[r²SCAN] an O vacancy with added F near the interface of amorphous HfO2 on amorphous Al2O3, 0.9 Å into the amorphous Al2O3 from interface 1 (remark: one site in one model; a lower structure may be missing; not checked against measurements): binding energy (positive if bound) relative to interstitial F 5.5 Å into the amorphous Al2O3 (Fermi level at the VBM of amorphous HfO2) = 2.78 eV, binding energy (positive if bound) relative to interstitial F 5.5 Å into the amorphous Al2O3 (Fermi level at mid-gap of amorphous HfO2) = 2.78 eV